| Formula | Space group | Case | Functional | Remark | Formation energy [eV atom⁻¹] | lab value |
|---|---|---|---|---|---|---|
| PtCuAl | Imma | - | r2SCAN+rVV10 | doubtful: it includes the strain energy of another functional's geometry | -0.5 | - |
| Pb₂P₂O₅ | Immm | - | SevenNet-l3i5 (machine-learned potential) | - | -1.1 | - |
| Sc₂NiGa | P4/mmm | - | MACE-MPA-0 (machine-learned potential) | - | -0.6 | - |
| Cs4Au2PSb | Amm2 | - | HSE | - | -0.5 | - |
| Ta4SnC2As | P-6m2 | - | HSE | - | -0.6 | - |
| Ga₄SbBi₃ | P4̄3m | - | GGA-PBEsol | - | 0.0 | - |
| MnPtP | P4/nmm | - | WC | - | -0.2 | - |
| C₂HgN₂S₂ | C2/m | - | r2SCAN+D4 | - | 0.2 | formation enthalpy = 200.8 kJ/mol (298.15 K) |
| SrAu₂GaAl | I4̄m2 | - | RPA@r2SCAN | - | -0.6 | - |
| VCrFe₄ | F4̄3m | - | GGA-PBEsol | doubtful | 0.0 | - |
| Sr2Mo2NO5 | P4/mmm | - | DFT-LDA | doubtful: it includes the strain energy of another functional's geometry | -2.6 | - |
| Nb₂Ni | P4/nmm | - | RPA@r2SCAN | - | -0.1 | - |
| Cd₂SiO₄ (cadmium orthosilicate) | I4/mmm | - | MACE-MPA-0 (machine-learned potential) | - | -1.7 | - |
| Tl₂TeO₄ | I4/mmm | - | RPA@r2SCAN | doubtful: it includes the strain energy of another functional's geometry | -1.0 | - |
| TaW₂Ga | Ama2 | - | r²SCAN | - | -0.1 | - |
| IrNi₃Ge₂Si₂ | Pm | - | r²SCAN | - | -0.4 | - |
| YRuIn₅ | P4/mmm | - | r²SCAN | - | -0.4 | - |
| Mg2SSe | Fmmm | - | r²SCAN | - | -1.6 | - |
| Pb₂Zn₂SeTe₃ | P3m1 | - | rev-vdW-DF2 | - | -0.2 | - |
| Ca₃SnGe₅P₆ | Cm | - | MS0 | doubtful: it includes the strain energy of another functional's geometry | -0.4 | - |
| Ga₄Al₄TeSe₇ | P3m1 | - | PET-MAD-S 1.6+D3(BJ) (machine-learned potential) | - | -0.7 | - |
| CsPdAu₃C₆N₆ | P312 | - | r²SCAN | doubtful | 0.3 | - |
| MnNi₃Co | I4mm | - | r²SCAN | - | -0.1 | - |
| Pt₂S₂SeTe | P1 | P1 ordered phase, 58% dissimilar pairs | DFT-LDA | doubtful: it includes the strain energy of another functional's geometry | -0.4 | - |
| Au8SiGe3S12 | P1 | - | GGA-PBEsol | - | -0.1 | - |
| NbW2Se6 | Cm | - | r²SCAN | doubtful: it includes the strain energy of another functional's geometry | -0.7 | - |
| Sn₃SSe₃Te₂ | P3m1 | P3m1 ordered phase, 0% dissimilar pairs | r2SCAN+D3(BJ) | - | -0.3 | - |
| Zr₂TiSe₃Te₃ | P3m1 | - | DFT-LDA | doubtful: it includes the strain energy of another functional's geometry | -1.0 | - |
| Fe₃Co₂Pt | P3̄m1 | - | AM05 | doubtful: it includes the strain energy of another functional's geometry | 0.0 | - |
| Hf₂TaNiSi₄ | Pmm2 | - | DFT-LDA | doubtful: it includes the strain energy of another functional's geometry | -0.4 | - |
| RbKNaAs | P6₃mc | - | HSE | - | -0.4 | - |
| Y₂VCo₂ | Immm | - | BEEF-vdW | - | -0.1 | - |